Calculated properties

At the HSE06 level, Mo2Nb6Ta (space group C2/m) shows a calculated band gap of 0.00 eV.

According to r²SCAN, CoCu4Pt2(010) surface (space group Immm) (7.2 Å film) has a calculated band gap of 0.00 eV.

According to PBEsol+DMFT, half-Heusler BiNiSc(110) surface (4.4 Å film) has a calculated band gap of 0.43 eV.

According to HSE06, Al5AsNP3(100) surface (space group Imm2) (7.5 Å film) has a calculated band gap of 1.73 eV.

According to PBEsol, SnTe3(110) surface (space group P4/mmm) (9.4 Å film) has a calculated band gap of 0.00 eV.

According to HSE06, AuRbS2(101) surface (space group P4/mbm) (14.5 Å film) has a calculated band gap of 1.88 eV.

According to LDA, I6Rb2Re(111) surface (space group Fm-3m) (19.4 Å film) (remark: not the ground state) has a calculated band gap of 0.54 eV.

At the HSE06 level, Hf3Mo2Pd (space group Cmmm) shows a calculated band gap of 0.00 eV.

According to r²SCAN, a (100) film of platinum monoboride (PtB) (about 8 Å thick, with Ni for the outermost Pt) has a calculated band gap of 0.00 eV.

At the HSE06 level, Co5Mn6Ni(001) surface (space group Immm) (18.0 Å film) shows a calculated band gap of 0.00 eV.

At the TASK level, Fe2Ni2Pd(100) surface (space group P4/mbm) (13.5 Å film) shows a calculated band gap of 0.00 eV.

At the HLE16 level, CdHg3Te5Zn(100) surface (space group Imm2) (4.5 Å film) shows a calculated band gap of 1.96 eV.

According to vdW-DF, AgAs2PdSr(100) surface (space group P4/nmm) (8.8 Å film) has a calculated band gap of 0.00 eV.

At the vdW-DF-cx level, Ga2Pd6Sc (space group C2/m) shows a calculated band gap of 0.00 eV.

According to HSE06, a (100) film of AsCdCs (about 9 Å thick (on the ordered crystal's own axes)) has a calculated band gap of 0.97 eV.

At the HISS level, the (110) surface of NaLiZnSe2 (space group C2/m) (15.2 Å film) shows a calculated band gap of 3.17 eV.

At the r2SCAN+rVV10 level, lead cyanamide (PbCN2) (space group Pnma) shows a calculated band gap of 1.95 eV.

At the HSE06+D3 level, a sheet of Br2HfS2 (space group C2/m) (1 layer) shows a calculated band gap of 2.76 eV.

At the HSE06 level, GaB2 (space group P6/mmm) shows a calculated band gap of 0.00 eV.

At the BEEF-vdW level, AgIn2SnSr (space group I4mm) shows a calculated band gap of 0.00 eV.

At the LDA level, Mo9W2(100) surface (space group C2/m) (9.6 Å film) shows a calculated band gap of 0.00 eV.

At the HSE06 level, Cl4Cu2KLi(001) surface (space group I222) (12.0 Å film) shows a calculated band gap of 3.90 eV.

According to HSE12s, the (100) surface of BiF3 (space group Pnma) (16.3 Å film) has a calculated band gap of 5.81 eV.

At the HSE06 level, C3Nb2Y2(110) surface (space group C2/m) (9.7 Å film) shows a calculated band gap of 0.00 eV.